DFT results

[HSE06 + one-dimensional multiphonon theory] ordered Hf0.5Zr0.5O2 [Pc], substitutional C impurity at the O site, O site, CN = 2 Hf + 2 Zr, ⟨d⟩ = 2.19 Å, M = 0 μB (q = +2) and 1 μB (q = +1), metastable geometry for q = +2 (remark: one charge is never the lowest (negative U); the host also self-traps holes; such values missed their lab check badly, and real capture can be far faster): direct MPE hole capture cross section at 300 K (initial charge +1) = 1.4e-21 cm², direct MPE hole capture cross section at 150 K (initial charge +1) = 5.6e-23 cm², direct MPE hole capture cross section at 450 K (initial charge +1) = 1.6e-20 cm², direct multiphonon rate coefficient for hole capture at T = 300 K into the defect with initial charge q = +1 = 1.1e-14 cm³/s, E_a of the hole-capture cross-section σ_p(T) around 300 K (initial charge state q = +1) = 0.15 eV
[DD-r²SCAN + one-dimensional multiphonon theory with HSE06 coupling] baddeleyite-type hafnium oxide, substitutional Mg impurity at the Hf site complexed with an O vacancy, O sublattice position coordinated by 3 Hf atoms, mean separation 2.08 Å, total spin magnetization 0 μB (charge state 0), 1 μB (charge state -1), metastable state of the 0 defect (remark: such values missed their lab check badly, and real capture can be far faster): direct multiphonon electron capture cross-section at 300 K, charge state 0 = 3.9e-16 cm²
[DD-r²SCAN + one-dimensional multiphonon theory with HSE06 coupling] hexagonal lanthanum oxide, substitutional C impurity at the O site, N↑ − N↓ equivalent to 1 μB at q = +1 and 2 μB at q = 0, higher-lying local minimum at q = 0 (remark: one charge is never the lowest (negative U); from an extrapolated curve; near or past the s-wave limit, so it only shows fast capture; such values missed their lab check badly, and real capture can be far faster): direct multiphonon electron capture cross-section at 300 K, charge state +1 = 1e-13 cm²
[HISS + one-dimensional multiphonon theory with HSE06 coupling] beta-silicon nitride, substitutional C impurity at the Si site complexed with a substitutional Hf impurity at the Si site, spin magnetic moments of 1 and 0 μB in charge states -1 and -2, respectively (remark: it has rearranged away from the named sites; the carrier changes its orbital on the way; one vibration describes it poorly; such values missed their lab check badly, and real capture can be far faster): direct multiphonon electron capture cross-section at 300 K, charge state -1 = 1.1e-16 cm²